Task: estimate the r2SCAN result for Cs$_2$O$_8$IBr in I$\bar{4}$m2, No. 119 (remark: doubtful: the cell and its end members may not have kept one structure).
Answer: energy of mixing from CsO4Br and CsO4I in the I41/amd structure 1.220 meV/atom